Calculations on the gas-phase reaction MoOBr2 → MoOBr + Br with a collision-limit estimate on r²SCAN-D4//PBE0-D3(BJ) with Lindemann falloff (remark: not checked against measurements) yield a log10 of an upper bound on the rate constant in s⁻¹ (300 °C, in 100 Pa of N2) of -20.7. With HSE06 on r²SCAN geometries, we obtain for a Zn atom (neighbours O at 1.94, 1.95 and 1.96 Å; H at 1.78 Å; nearest metal Zn at 3.12 Å; 1.78 Å from the defect) at an O vacancy holding two H (charge 0; as two H on metals; the missing O was bonded to 4 In; nearest metals In at 2.3 Å, In at 2.6 Å, In at 2.6 Å, In at 2.8 Å and Zn at 3.0 Å) in amorphous oxide of In and Zn in the atomic ratio 1:2 (remark: such values missed their lab check; a learned potential made the glass) a quadrupole coupling C_Q of ⁶⁷Zn of 23.7 MHz and a field-gradient asymmetry η of 0.48. With rev-vdW-DF2, we obtain for the band of the Si-N stretch of NH2 bonded to Si (mixed with the motion of the slab's own bonds; 3 modes per cell) at the reacting site before the step N-H* + MoO2Cl2 → N-MoO2Cl* + HCl on (NH2 + H)/Si(100)-(2×1) with one pair on every dimer and all pairs oriented alike along the row (in-plane cell area of 1.2 nm²) (remark: not checked against measurements) an infrared intensity (per cell, field normal to the surface) of 27 km/mol. Calculations on wurtzite AlN with Sr on 8.33% of the cation sites and Ti on 8.33% of the cation sites (stress-free, one quasi-random Al40Sr4Ti4N48 cell) with DFT-LDA yield a static permittivity perpendicular to c (at fixed strain) of 9.84 and a static permittivity along c (at fixed strain) of 12.59. Calculations on Ir(111) with Bi on 1/4 of the lattice sites of the first layer with r²SCAN+rVV10 (remark: the added element's arrangement is assumed) yield a work function of 4.26 eV. With r²SCAN+rVV10, we obtain for wurtzite AlN with Mg on 25% of the cation sites and Ta on 12.5% of the cation sites ((0001) film at +1% biaxial strain, one quasi-random Al30Mg12Ta6N48 cell, uniform polarization reversal through the layered hexagonal structure) a mean travel of the anions relative to the cations of 1.090 Å and an effective charge of an anion over its travel of -3.05 e. With r²SCAN on r²SCAN+rVV10 geometries, we obtain for a C atom (bonded to 4 C) of intact adsorbed tBuCOOH on a-HfO2 (6.7 OH/nm²) (surface coverage 0.84 nm⁻²) (remark: one small patch, and a learned potential made the glass; at best metastable, as a reacted form is lower) a Bader charge of C (ground state) of 0.09 e, a Bader charge of C (with the core hole, counting its charge) of -1.02 e and an adsorbate's gain of Bader electrons with the core hole (which overstates the charge transfer) of 0.10. With ωB97M(2)//PBE0-D3(BJ), we obtain for the gas-phase reaction Al(OtBu)3 + H2O → Al(OH)(OtBu)2 + tBuOH (remark: not checked against measurements; the saddle lies below the separated products; the reactants first form a complex; the barrier from the reactants' complex may be much higher) an activation enthalpy at 298 K (one step, from separated reactants) of -57.8 kJ/mol. Calculations on a Zn atom (bonded to 4 O; 2.82 Å from the defect) at an O vacancy (charge 0; the missing O was bonded to 1 In, 1 Ga and 1 Zn; nearest metals In at 1.4 Å, Ga at 1.6 Å, Zn at 2.3 Å, Zn at 2.8 Å and Zn at 3.0 Å) in amorphous InGaZnO4 with HSE06 on r²SCAN geometries (remark: such values missed their lab check; a learned potential made the glass) yield a quadrupole coupling C_Q of ⁶⁷Zn of -14.8 MHz. With RPBE on r²SCAN+rVV10 geometries, we obtain for one Cr atom on suspended single-layer 1H-MoS2 with two adjacent S2 double vacancies, each an empty column (remark: the same calculation in r2SCAN+rVV10 missed its lab check) a binding energy (at its deepest site, against the free atom, positive if bound) of 2.46 eV, an energy relative to the free atom (at the transition state for passing through) of -0.66 eV, an energy relative to an adatom on the pristine sheet (at its deepest site) of -1.63 eV and an energy relative to an adatom on the pristine sheet (at the transition state for passing through) of 0.17 eV. With rev-vdW-DF2, we obtain for stepped Mo(321) with one Mo atom at a depth of 0.7 Å replaced by W a height of W above the clean surface's top atoms of -0.75 Å, a displacement of W from the lattice site of 0.01 Å, a distance from W to the nearest Mo of 2.59 Å, a Bader charge of W of -0.12 e and a largest displacement of a host atom of 0.02 Å. Calculations on PbTaSe2 [P-6m2, #187] (r2SCAN-optimized geometry) with HSE06 + Boltzmann transport with a constant mean free path (remark: the same calculation in r2SCAN missed its lab check; the lattice has imaginary phonons at 295 K in one or more functionals; so anisotropic that a polycrystal's value can lie far from the mean) yield an apparent carrier density from the size of the mean Hall coefficient at 295 K of 1.39 ×10²² cm⁻³ and a Hall mobility at 295 K per nm of mean free path of 2.31 cm²/(V s).